diamond (carbon), $\mathrm{Al_{C}}$–$\mathrm{C_{i}}$, charge -2, spin 1/2, about Cs symmetry, nucleus: C with 3 C at 1.32 to 1.44 Å and 1 Al at 2.04 Å, part of the defect, 1.32 Å from the atom with the most spin
functional: DFT-HSE06
¹³C hyperfine A-tensor eigenvalue closest to zero: -23.1 MHz
principal ¹³C hyperfine coupling constant of intermediate magnitude: -24.0 MHz
¹³C hyperfine principal value A$_{zz}$ (largest in magnitude): -30.0 MHz
core contribution to A$_{iso}$(¹³C): 2.53 MHz

4H-SiC (P63mc), B on C's site next to Sc on Si's site, 4H polytype, charge -1, spin 1/2, on the hexagonal site of C and the quasi-cubic site of Si, about Cs symmetry, nucleus: C with 4 Si at 1.86 to 1.90 Å, 2.82 Å from the atom with the most spin, mean of 2 alike
functional: DFT-HSE06
¹³C hyperfine A-tensor eigenvalue closest to zero: 21.0 MHz
principal ¹³C hyperfine coupling constant of intermediate magnitude: 21.1 MHz
¹³C hyperfine principal value A$_{zz}$ (largest in magnitude): 34.1 MHz
core contribution to A$_{iso}$(¹³C): -4.08 MHz

bixbyite In2O3 (Ia-3), C on O's site next to F on O's site, charge 0, spin 1/2, about C1 symmetry, nucleus: C with 4 In at 2.11 to 2.33 Å, part of the defect and with the most spin
functional: DFT-HSE06
remark: this charge is never the stable one
¹³C hyperfine A-tensor eigenvalue closest to zero: -13.7 MHz
principal ¹³C hyperfine coupling constant of intermediate magnitude: -14.7 MHz
¹³C hyperfine principal value A$_{zz}$ (largest in magnitude): 152 MHz
core contribution to A$_{iso}$(¹³C): -65.5 MHz

2H-aluminum nitride, $\mathrm{C_{N}}$–$\mathrm{C_{N}}$, charge +3, spin 1/2, about Cs symmetry, nucleus: C with 1 C at 1.34 Å and 4 Al at 1.93 to 2.30 Å, part of the defect, 1.34 Å from the atom with the most spin
functional: DFT-HSE06
¹³C hyperfine A-tensor eigenvalue closest to zero: -20.9 MHz
principal ¹³C hyperfine coupling constant of intermediate magnitude: -24.1 MHz
¹³C hyperfine principal value A$_{zz}$ (largest in magnitude): 63.9 MHz
core contribution to A$_{iso}$(¹³C): -30.7 MHz

β-gallium(III) oxide (No. 12), $\mathrm{C_{i}}$, charge +1, spin 1/2, about C1 symmetry, nucleus: C with 2 O at 1.34 to 1.40 Å and 1 Ga at 1.89 Å, part of the defect and with the most spin
functional: DFT-HSE06
remark: this charge is never the stable one
¹³C hyperfine A-tensor eigenvalue closest to zero: 37.6 MHz
principal ¹³C hyperfine coupling constant of intermediate magnitude: 39.3 MHz
¹³C hyperfine principal value A$_{zz}$ (largest in magnitude): 260 MHz
core contribution to A$_{iso}$(¹³C): -84.8 MHz

hexagonal boron nitride, $\mathrm{C_{N}}$–$\mathrm{O_{N}}$, at the measured lattice, charge +1, spin 1/2, about Cs symmetry, nucleus: C with 3 B at 1.49 to 1.52 Å, part of the defect and with the most spin
functional: DFT-HSE06
¹³C hyperfine A-tensor eigenvalue closest to zero: -24.6 MHz
principal ¹³C hyperfine coupling constant of intermediate magnitude: -24.7 MHz
¹³C hyperfine principal value A$_{zz}$ (largest in magnitude): 137 MHz
core contribution to A$_{iso}$(¹³C): -60.0 MHz

alpha-Al2O3 (R-3c), C on Al's site next to La on Al's site, charge -2, spin 1/2, about C1 symmetry, nucleus: C with 2 O at 1.41 to 1.43 Å, 1 Al at 2.11 Å and 1 La at 2.78 Å, part of the defect and with the most spin
functional: DFT-HSE06
¹³C hyperfine A-tensor eigenvalue closest to zero: 159 MHz
principal ¹³C hyperfine coupling constant of intermediate magnitude: 163 MHz
¹³C hyperfine principal value A$_{zz}$ (largest in magnitude): 414 MHz
core contribution to A$_{iso}$(¹³C): -91.4 MHz